Calculated properties

* (103)-oriented CdNi₂MnSb₂ surface (I-42d): r²SCAN vacuum work function 4.40 eV
* (11-20)-oriented CoMn₃V₂Ti₂ surface (R-3m): r²SCAN vacuum work function 4.38 eV
* (111)-oriented AlZnZrGe surface (Pmmm): r²SCAN vacuum work function 4.28 eV
* (10-10)-oriented Pt₂Sr₃ surface (R-3): r²SCAN+rVV10 vacuum work function 2.81 eV
* (114)-oriented Ni₇Si surface (P4/mmm): r²SCAN vacuum work function 4.95 eV
* (001)-oriented TiLaN₂ surface (P4/nmm): r²SCAN vacuum work function 3.06 eV
* (001)-oriented AuHf surface (P4/nmm): r²SCAN vacuum work function 4.69 eV
* (10-16)-oriented AlZrPt₂ surface (P6₃/mmc): PBEsol vacuum work function 3.95 eV